Calculated properties

With r2SCAN, against HSE06's band edges, we obtain for a nitrogen-on-oxygen substitution (N_O) in O₅PbSiZr in C2/c a classical capture barrier of 1.85 eV.